DFT results

PET-OMAD-S (machine-learned potential) predicts that WSeO6 [P4mm] has a Voigt–Reuss–Hill shear modulus of 66.32 GPa, a Young's modulus (Voigt–Reuss–Hill average) of 163.6 GPa, an elastic constant C11 of 329.7 GPa, an elastic constant C12 of 134.8 GPa, an elastic constant C13 of 62.63 GPa and an elastic constant C33 of 65.98 GPa.
DFT (LDA) predicts that Al₂PAs [P3m1, #156] has a Voigt–Reuss–Hill shear modulus of 42.23 GPa, a Young's modulus (Voigt–Reuss–Hill average) of 108.2 GPa, an elastic constant C11 of 144.7 GPa, an elastic constant C12 of 57.72 GPa and an elastic constant C13 of 42.16 GPa.
MACE-MPA-0 (machine-learned potential) gives Pt3RhAl4 [R3] a Voigt–Reuss–Hill shear modulus of 81.20 GPa, a Young's modulus (Voigt–Reuss–Hill average) of 212.5 GPa, an elastic constant C11 of 293.8 GPa, an elastic constant C12 of 128.5 GPa, an elastic constant C13 of 132.3 GPa and an elastic constant C33 of 288.0 GPa.
PET-MAD-S 1.6+D3(BJ) (machine-learned potential) predicts that Rb₂BrI [P4/mmm, #123] (on the lattice of Cs2BrI) has a Voigt–Reuss–Hill shear modulus of 4.53 GPa, a Young's modulus (Voigt–Reuss–Hill average) of 11.53 GPa, an elastic constant C11 of 26.92 GPa, an elastic constant C12 of -0.97 GPa, an elastic constant C13 of -0.56 GPa and an elastic constant C33 of 26.16 GPa.
DFT-PBE predicts that InGaSb2 [P3m1] has a Voigt–Reuss–Hill shear modulus of 22.17 GPa, a Young's modulus (Voigt–Reuss–Hill average) of 56.03 GPa, an elastic constant C11 of 70.28 GPa, an elastic constant C12 of 26.98 GPa, an elastic constant C13 of 18.53 GPa and an elastic constant C33 of 87.03 GPa.
GFN1-xTB (tight binding) gives InGa₃N₄ [Pm3̄m, #221] a Voigt–Reuss–Hill shear modulus of 66.31 GPa, a Young's modulus (Voigt–Reuss–Hill average) of 167.0 GPa, an elastic constant C11 of 232.2 GPa, an elastic constant C12 of 57.37 GPa, an elastic constant C44 of 55.05 GPa and a Hill-averaged Poisson ratio of 0.259.
DFT-PBE gives Ge₂SeTe [R3̄m, #166] a Voigt–Reuss–Hill shear modulus of 42.79 GPa, a Young's modulus (Voigt–Reuss–Hill average) of 101.4 GPa, an elastic constant C11 of 107.7 GPa, an elastic constant C12 of 20.13 GPa and an elastic constant C13 of 34.02 GPa.
GFN1-xTB (tight binding) gives V4CN3 [Pm-3m] (at 7.5 GPa) a Voigt–Reuss–Hill shear modulus of 89.19 GPa, a Young's modulus (Voigt–Reuss–Hill average) of 233.9 GPa, an elastic constant C11 of 363.4 GPa, an elastic constant C12 of 128.4 GPa, an elastic constant C44 of 74.07 GPa and a Hill-averaged Poisson ratio of 0.311.
PET-OMAD-S (machine-learned potential) predicts that Be₂Pd₃ [Fmmm, #69] has a Voigt–Reuss–Hill shear modulus of 77.34 GPa, a Young's modulus (Voigt–Reuss–Hill average) of 202.6 GPa, a max. Γ phonon freq. (computed cell) of 469.4 cm-1, a Hill-averaged Poisson ratio of 0.310, an isotropic aggregate VP of 5.407 km s⁻¹ and a transverse elastic wave velocity in the polycrystal of 2.839 km s⁻¹.
PET-MAD-S 1.6 (machine-learned potential) predicts that W₃MoS₁₂ [P4/mmm, #123] has a Voigt–Reuss–Hill shear modulus of 33.52 GPa, a Young's modulus (Voigt–Reuss–Hill average) of 91.70 GPa, an elastic constant C11 of 240.3 GPa, an elastic constant C12 of 52.88 GPa, an elastic constant C13 of 54.08 GPa and an elastic constant C33 of 239.5 GPa.
PET-OMAD-S (machine-learned potential) predicts that hcp Rh has a Voigt–Reuss–Hill shear modulus of 133.4 GPa, a Young's modulus (Voigt–Reuss–Hill average) of 348.7 GPa, an elastic constant C11 of 513.7 GPa, an elastic constant C12 of 164.9 GPa, an elastic constant C13 of 216.7 GPa and an elastic constant C33 of 477.1 GPa. In experiments on Rh (Fm-3m), the shear modulus is 153 GPa. In experiments on Rh (fcc, Fm-3m), the Young's modulus is 372 GPa.
PET-OMat-S (machine-learned potential) gives ZrSi₅N₈ [R3̄m, #166] a Voigt–Reuss–Hill shear modulus of 184.7 GPa, a Young's modulus (Voigt–Reuss–Hill average) of 440.6 GPa, an elastic constant C11 of 541.2 GPa, an elastic constant C12 of 111.3 GPa, an elastic constant C13 of 103.7 GPa and an elastic constant C33 of 440.5 GPa.
MACE-MPA-0+D3(BJ) (machine-learned potential) predicts that ScSb₃Se₄Te₂ [R3m, #160] has a Voigt–Reuss–Hill shear modulus of 17.01 GPa and a Young's modulus (Voigt–Reuss–Hill average) of 43.24 GPa.
MACE-MPA-0 (machine-learned potential) gives TiN [Fm3̄m, #225] (on the lattice of ZrN) a Voigt–Reuss–Hill shear modulus of 62.16 GPa, a Young's modulus (Voigt–Reuss–Hill average) of 152.4 GPa, an elastic constant C11 of 125.5 GPa, an elastic constant C12 of 76.34 GPa, an elastic constant C44 of 113.5 GPa and a Hill-averaged Poisson ratio of 0.226. Experimentally, unstrained TiN (NaCl type, Fm-3m) has a Young's modulus of 390 GPa. Experimentally, unstrained TiN (cubic, Fm-3m) has a shear modulus of 192 GPa and a Poisson's ratio of 0.19.
DFT-PBEsol gives Sc₃GaN₄ [Pmmm, #47] a Voigt–Reuss–Hill shear modulus of 141.9 GPa, a Young's modulus (Voigt–Reuss–Hill average) of 348.4 GPa, a Hill-averaged Poisson ratio of 0.227, an isotropic aggregate VP of 8.947 km s⁻¹ and a transverse elastic wave velocity in the polycrystal of 5.315 km s⁻¹.
MACE-MPA-0 (machine-learned potential) predicts that Si₃GeO₈ [Cmmm, #65] has a Voigt–Reuss–Hill shear modulus of 182.6 GPa, a Young's modulus (Voigt–Reuss–Hill average) of 444.2 GPa, a Hill-averaged Poisson ratio of 0.216, an isotropic aggregate VP of 10.42 km s⁻¹, a transverse elastic wave velocity in the polycrystal of 6.271 km s⁻¹ and a Debye temperature (elastic) of 1012 K.
MACE-MPA-0 (machine-learned potential) gives PdFe₂CoNi₈ [P4/mmm, #123] a Voigt–Reuss–Hill shear modulus of 97.45 GPa, a Young's modulus (Voigt–Reuss–Hill average) of 252.2 GPa, an elastic constant C11 of 285.2 GPa, an elastic constant C12 of 162.9 GPa, an elastic constant C13 of 160.2 GPa and an elastic constant C33 of 299.8 GPa.
vdW-DF-C09 gives wurtzite InP [P63mc] a Voigt–Reuss–Hill shear modulus of 29.57 GPa, a Young's modulus (Voigt–Reuss–Hill average) of 76.91 GPa, an elastic constant C11 of 107.2 GPa, an elastic constant C12 of 48.07 GPa and an elastic constant C13 of 35.65 GPa. As measured, InP (F-43m) has a shear modulus of 34 GPa and a Young's modulus of 89 GPa.
SevenNet-l3i5 (machine-learned potential) predicts that MgTiInC [P6̄m2, #187] has a Voigt–Reuss–Hill shear modulus of 28.36 GPa, a Young's modulus (Voigt–Reuss–Hill average) of 75.02 GPa, an elastic constant C11 of 153.5 GPa, an elastic constant C12 of 60.77 GPa, an elastic constant C13 of 30.30 GPa and an elastic constant C33 of 105.2 GPa.
DFT-PBE gives hexagonal WO3 [P6/mmm] a Voigt–Reuss–Hill shear modulus of 112.5 GPa, a Young's modulus (Voigt–Reuss–Hill average) of 278.5 GPa and a ΔE (vs. P4/nmm phase) of 25.96 meV atom⁻¹.
rigid-ion Morse (force field) gives tetragonal perovskite BaTiO₃ (remark: doubtful) a Voigt–Reuss–Hill shear modulus of 87.73 GPa, a Young's modulus (Voigt–Reuss–Hill average) of 223.1 GPa, a Hill-averaged Poisson ratio of 0.272, an isotropic aggregate VP of 6.806 km s⁻¹, a transverse elastic wave velocity in the polycrystal of 3.812 km s⁻¹ and a Debye temperature (elastic) of 539.6 K. Measurements on it find a shear modulus of 67 GPa (tetragonal, 293 K, polycrystal average from single-crystal data), a Young's modulus of 110 GPa (ceramic, poled), a Poisson's ratio of 0.325 (298 K), a longitudinal speed of sound of 5.65 km/s (density 5.5 g/cm3) and a transverse speed of sound of 3.03 km/s (293 K, sample density 5.5 g/cm3).
PBE+D3(BJ) predicts that AlBNSb [P-6m2] (remark: doubtful) has a Voigt–Reuss–Hill shear modulus of 42.10 GPa, a Young's modulus (Voigt–Reuss–Hill average) of 106.3 GPa, an elastic constant C11 of 328.1 GPa, an elastic constant C12 of 153.4 GPa, an elastic constant C13 of 12.24 GPa and an elastic constant C33 of 34.54 GPa.
PET-OMat-S (machine-learned potential) predicts that NdAlO₃ perovskite [R3̄c, #167] has a Voigt–Reuss–Hill shear modulus of 118.9 GPa, a Young's modulus (Voigt–Reuss–Hill average) of 294.1 GPa, an elastic constant C11 of 355.1 GPa, an elastic constant C12 of 118.6 GPa, an elastic constant C13 of 88.85 GPa and an elastic constant C33 of 374.3 GPa.
MACE-MPA-0 (machine-learned potential) predicts that TiTaRu₂ [Fm3̄m, #225] has a Voigt–Reuss–Hill shear modulus of 58.48 GPa, a Young's modulus (Voigt–Reuss–Hill average) of 161.2 GPa, an elastic constant C11 of 287.3 GPa, an elastic constant C12 of 186.7 GPa, an elastic constant C44 of 64.67 GPa and a Hill-averaged Poisson ratio of 0.378.
DFT-PBEsol predicts that CdZnS₂ [P4̄m2, #115] (on the lattice of CdZnSe2) has a Voigt–Reuss–Hill shear modulus of 24.60 GPa, a Young's modulus (Voigt–Reuss–Hill average) of 59.73 GPa, an elastic constant C11 of 71.18 GPa, an elastic constant C12 of 8.35 GPa and an elastic constant C13 of 23.76 GPa.
PET-OMat-S (machine-learned potential) gives SnC₈Si [Cm, #8] a Voigt–Reuss–Hill shear modulus of 205.3 GPa and a Young's modulus (Voigt–Reuss–Hill average) of 487.8 GPa.
PET-OMat-S (machine-learned potential) gives In2Al3As2Sb3 [Cm] a Voigt–Reuss–Hill shear modulus of 25.97 GPa, a Young's modulus (Voigt–Reuss–Hill average) of 66.16 GPa, a Hill-averaged Poisson ratio of 0.274, a theoretical Vickers hardness (Hv, empirical model) of 3.922 GPa, an isotropic aggregate VP of 4.237 km s⁻¹ and a transverse elastic wave velocity in the polycrystal of 2.365 km s⁻¹.
SevenNet-0 (machine-learned potential) gives L12 TiPt3 [Pm-3m] (on the lattice of TiAl3) a Voigt–Reuss–Hill shear modulus of 51.34 GPa, a Young's modulus (Voigt–Reuss–Hill average) of 142.7 GPa, an elastic constant C11 of 274.6 GPa, an elastic constant C12 of 185.0 GPa, an elastic constant C44 of 56.24 GPa and a Hill-averaged Poisson ratio of 0.389.
PET-OMAD-S (machine-learned potential) gives Nb₂SiC [P4/mmm, #123] a Voigt–Reuss–Hill shear modulus of 89.53 GPa, a Young's modulus (Voigt–Reuss–Hill average) of 234.7 GPa, an elastic constant C11 of 330.7 GPa, an elastic constant C12 of 197.6 GPa, an elastic constant C13 of 94.89 GPa and an elastic constant C33 of 424.2 GPa.
MACE-MPA-0 (machine-learned potential) predicts that LuTaO₄ [I4̄m2, #119] (on the lattice of ScTaO4) has a Voigt–Reuss–Hill shear modulus of 46.74 GPa, a Young's modulus (Voigt–Reuss–Hill average) of 130.9 GPa, an elastic constant C11 of 441.6 GPa, an elastic constant C12 of 128.1 GPa, an elastic constant C13 of 170.2 GPa and an elastic constant C33 of 234.5 GPa.
SevenNet-0 (machine-learned potential) predicts that HfZrGe2O8 [I-4] has a Voigt–Reuss–Hill shear modulus of 79.63 GPa, a Young's modulus (Voigt–Reuss–Hill average) of 211.9 GPa, an elastic constant C11 of 365.5 GPa, an elastic constant C12 of 164.3 GPa, an elastic constant C13 of 134.2 GPa and an elastic constant C33 of 296.4 GPa.
SevenNet-0 (machine-learned potential) predicts that MnFeCo₆ [P4/mmm, #123] has a Voigt–Reuss–Hill shear modulus of 55.75 GPa, a Young's modulus (Voigt–Reuss–Hill average) of 147.3 GPa, an elastic constant C11 of 164.9 GPa, an elastic constant C12 of 118.0 GPa, an elastic constant C13 of 121.0 GPa and an elastic constant C33 of 184.5 GPa.